Calculated properties

C₁₂H₁₀N₂Te₂ in No. 1 by rVV10 (remark: doubtful) → electron effective mass 2.71 electron masses
La₂Hf₂O₇ (lanthanum hafnate) in No. 4, using the La₂Ti₂O₇ cell parameters by PBEsol → electron effective mass 2.27 electron masses